Computed values

Calculations on WMgLaNaO₆ (Pc, #7) with r²SCAN yield a modulus of elasticity in shear of 75 GPa and a modulus of elasticity in tension of 191 GPa.